Computed values

Formula & Space group & System & Functional & Remark & Result \\
\hline
an extra Ir atom in amorphous SiO2 of low density & - & charge 0, mean over cells' lowest sites & DD-PBE0 on r²SCAN geometries & not checked against measurements; the glass is a bond-switching model & solution energy (against a free Ir atom) -1.47 eV \\
orthorhombic dinickel silicide & No. 62 & substitutional Al impurity at the Si site & RPBE on r²SCAN geometries & not checked against measurements & solution energy (against bulk Al and bulk Si) -0.07 eV \\
Rh atom inserted into amorphous Na2Si2O5 & - & +2 charge state, Fermi level at the middle of the gap, averaged over supercells using the most stable site in each & DD-PBE0 on r²SCAN geometries & not checked against measurements; a learned potential made the glass & solution energy (against a free Rh atom) -3.15 eV \\
trigonal Al3Ni2 & No. 164 & substitutional Ti impurity at the Ni site & PBEsol on r²SCAN geometries & not checked against measurements & solution energy (against bulk Ti and bulk Ni) 2.97 eV \\
cubic trimolybdenum silicide & No. 223 & substitutional Be impurity at the Mo site, chemical potentials bounded by the elemental phases or spontaneous vacancy formation, competing compounds not considered & DFT (r2SCAN) & not checked against measurements & solution energy (Mo-rich, Be from bulk Be) 1.51 eV; solution energy (Si-rich, Be from bulk Be) 1.06 eV \\
Ta2N & P-31m & interstitial S, most stable site, S taken from S2 gas & RPBE on rescaled r²SCAN geometries & not checked against measurements; the lowest interstitial has a host atom off its site, which may take a high barrier to reach; in the undisturbed crystal it would dissolve less, bind to vacancies more strongly and perhaps move faster & solution energy (without zero-point energy) 2.45 eV; solution energy (with zero-point energy from r2SCAN) 2.51 eV \\
tetragonal tantalum metal & No. 136 & He at an interstitial site, most stable position, referenced to gas-phase He & RPBE on rescaled r²SCAN geometries & not checked against measurements & solution energy (without zero-point energy) 3.35 eV; solution energy (with zero-point energy from r2SCAN) 3.42 eV \\
one extra Fe atom in organosilicate glass (SiCOH) with a 1:1 methyl:Si ratio & - & +1 charge state, Fermi level at the middle of the gap, averaged over supercells using the most stable site in each & r²SCAN+rVV10 on r²SCAN geometries & not checked against measurements; the glass is a bond-switching model & solution energy (against bulk Fe) 3.09 eV; solution energy (against a free Fe atom) -1.80 eV \\
WN & Pm-3m & interstitial Ar, most stable site, Ar takes a site of N and pushes that atom out, Ar next to 4 W and 9 N, host N displaced off the lattice sites, Ar taken from Ar gas & PBEsol on rescaled r²SCAN geometries & not checked against measurements; the lowest interstitial has a host atom off its site, which may take a high barrier to reach; in the undisturbed crystal it would dissolve less, bind to vacancies much more strongly and perhaps move faster; the small cell strains the interstitial, raising its energy & solution energy (without zero-point energy) 8.89 eV; solution energy (with zero-point energy from r2SCAN) 8.94 eV \\
tetragonal dititanium nitride & No. 136 & V_N–He complex, 4-fold Ti-coordinated He, E_f(V_N) included, relative to He(g) and removed N in its elemental phase & r²SCAN+rVV10 on rescaled r²SCAN geometries & not checked against measurements & solution energy (without zero-point energy) 7.38 eV; solution energy (with zero-point energy from r2SCAN) 7.47 eV \\
NiSi2 & Fm-3m & interstitial N, most stable site, N next to 2 Si and 1 Ni, N taken from NH3 with release of H2 & r²SCAN+rVV10 on rescaled r²SCAN geometries & not checked against measurements & solution energy (without zero-point energy) 2.45 eV; solution energy (with zero-point energy from r2SCAN) 2.04 eV \\
V2N & P-31m & Ca on V's site & optB86b-vdW on r²SCAN geometries & not checked against measurements & solution energy (against bulk Ca and bulk V) 2.91 eV \\
Ti5Si3 & P63/mcm & interstitial Fe & DFT (r2SCAN) & not checked against measurements & solution energy (against bulk Fe) 1.56 eV \\
cubic cobalt monosilicide & No. 198 & V_Si–Cl complex, Cl with 7 Co and 3 Si neighbors, including Si vacancy formation, chemical potentials from gaseous Cl2 for Cl and the pure element for Si & r²SCAN+rVV10 on rescaled r²SCAN geometries & not checked against measurements & solution energy (without zero-point energy) 4.61 eV; solution energy (with zero-point energy from r2SCAN) 4.64 eV \\
an extra V atom in amorphous Ir45Ta55 & - & relaxed from the largest voids, mean over sites & PBEsol on r²SCAN geometries & not checked against measurements; a learned potential made the glass & solution energy (against bulk V) -0.02 eV; solution energy at the easiest hop's saddle (against bulk V) 1.27 eV \\
ScAl & Pm-3m & Mo on Al's site, rich limits set by the pure elements or spontaneous vacancies, ignoring other compounds & optB86b-vdW on r²SCAN geometries & not checked against measurements & solution energy (Sc-rich, Mo from bulk Mo) -0.81 eV; solution energy (Al-rich, Mo from bulk Mo) 0.14 eV \\
tetragonal Ti2CN & No. 141 & V_N–O complex, oxygen absorbed from gaseous O2 at a site bordered by 6 Ti, counting the cost of creating the vacancy by moving one N to its elemental phase & RPBE on rescaled r²SCAN geometries & not checked against measurements & solution energy (without zero-point energy) -1.96 eV; solution energy (with zero-point energy from r2SCAN) -1.94 eV \\
an extra Re atom in amorphous Ti38B25N37 & - & relaxed from the largest voids, mean over sites & RPBE on r²SCAN geometries & not checked against measurements; a learned potential made the glass & solution energy (against bulk Re) 1.07 eV \\
ZrSi2 & Cmcm & Fe on Si's site, the lowest of the inequivalent sites, rich limits set by the pure elements or spontaneous vacancies, ignoring other compounds & optB86b-vdW on r²SCAN geometries & not checked against measurements & solution energy (Zr-rich, Fe from bulk Fe) 0.09 eV; solution energy (Si-rich, Fe from bulk Fe) 1.10 eV \\
silicon-rich hydrogenated amorphous silicon nitride (SiN:H) with 13% H (modelled as Si52N56H16) & - & one N2 molecule, at one cell's lowest site, centred 2.54 Å from the nearest atom of the undisturbed glass, closest contact N to H 2.44 Å & r²SCAN on r²SCAN+rVV10 geometries & not checked against measurements; the glass is a bond-switching model; for the intact gas, which may also react with the glass & solution energy (from the free gas, negative if bound) 0.09 eV \\
cubic AlMo3 & No. 223 & V_Mo–C complex, C with 4 Mo and 2 Al neighbors, incl. vacancy formation, μ_C from diamond, μ_Mo from pure Mo & r²SCAN+rVV10 on rescaled r²SCAN geometries & not checked against measurements & solution energy (without zero-point energy) 4.21 eV \\
amorphous Y2Si2O7 & - & one He atom, at one cell's lowest site, centred 2.56 Å from the nearest atom of the undisturbed glass, closest contact He to O 2.60 Å & rev-vdW-DF2 on r²SCAN+rVV10 geometries & not checked against measurements; a learned potential made the glass & solution energy (from the free gas, negative if bound) 0.06 eV \\
glassy CaMgSi2O6 & - & one H2O molecule, lowest-energy interstitial site of one cell, centre 2.38 Å from the nearest pristine host atom, shortest contact with the host H···O 1.68 Å & rev-vdW-DF2 on r²SCAN+rVV10 geometries & not checked against measurements; a learned potential made the glass; bonds of the glass change; for the intact gas, which may also react with the glass & solution energy (from the free gas, negative if bound) -1.20 eV \\
hexagonal niobium mononitride & No. 187 & substitutional Ni impurity at the Nb site & PBEsol on r²SCAN geometries & not checked against measurements & solution energy (against bulk Ni and bulk Nb) 3.46 eV \\